MACE-MPA-0+D3(BJ) (machine-learned potential) gives tetragonal Bi2Cu2O2SSe (P4mm) (+2.4% [001] uniaxial strain) (remark: without LO-TO splitting) a top zone-centre optical mode of 420 cm^-1.
PET-OMAD-S (machine-learned potential) predicts that tetragonal ordered Cd0.5Hg0.5Se (I-42d) (remark: without LO-TO splitting) has a top zone-centre optical mode of 187 cm^-1.
DFT-HSE06 gives cubic Cr3Si (Pm-3n) (remark: without LO-TO splitting) a top zone-centre optical mode of 440 cm^-1.
MACE-MPA-0 (machine-learned potential) gives Sc3Cu2Zn (P4/mmm) (+0.5% uniaxial strain along [110]) (remark: without LO-TO splitting) a top zone-centre optical mode of 167 cm^-1.
PET-OMAD-S (machine-learned potential) predicts that orthorhombic ordered AlP0.25As0.75 (Amm2) (remark: without LO-TO splitting) has a top zone-centre optical mode of 395 cm^-1.
HSE06+D3(BJ) gives orthorhombic BrF3 (Cmc21) (remark: without LO-TO splitting) a top zone-centre optical mode of 688 cm^-1.
DFT-r2SCAN gives rhombohedral IrRbS2 (R3m) (remark: without LO-TO splitting) a top zone-centre optical mode of 347 cm^-1.
DFT-r2SCAN gives trigonal Al5GaSbAs5 (P3m1) (-4.5% biaxial strain parallel to (0001), zero out-of-plane strain) (remark: without LO-TO splitting) a top zone-centre optical mode of 429 cm^-1.
DFT-r2SCAN predicts that monoclinic Y2C3N6 (C2/m) (+1.2% (001) biaxial strain) (remark: without LO-TO splitting) has a top zone-centre optical mode of 2096 cm^-1.
DFT-PBEsol gives rhombohedral Pd3PtSr2 (R-3m) (-0.8% (10-10) biaxial strain) (remark: without LO-TO splitting) a top zone-centre optical mode of 226 cm^-1.
PET-OMat-S (machine-learned potential) gives tetragonal PtMo2Ti3 (P4/mmm) (at a pressure of 2 GPa) (remark: without LO-TO splitting) a top zone-centre optical mode of 279 cm^-1.
DFT-PBEsol gives monoclinic SnCaCu2Se3S (Cm) (remark: without LO-TO splitting) a top zone-centre optical mode of 324 cm^-1.
PBE0 gives cubic CdSe (F-43m) (+3% [110] uniaxial strain) (remark: without LO-TO splitting) a top zone-centre optical mode of 163 cm^-1. In the lab, unstrained CdSe (zincblende, F-43m) shows a zone-centre TO phonon of 169 cm⁻¹ (300 K).
DFT-PBEsol gives rhombohedral Pt2PdSb2 (R-3m) (+1% [1-100] uniaxial strain) (remark: without LO-TO splitting) a top zone-centre optical mode of 189 cm^-1.
HISS gives Zn4Si (I4/m) (remark: without LO-TO splitting) a top zone-centre optical mode of 184 cm^-1.
DFT-PBEsol predicts that NbPt4 (I4/m) (remark: without LO-TO splitting) has a top zone-centre optical mode of 180 cm^-1.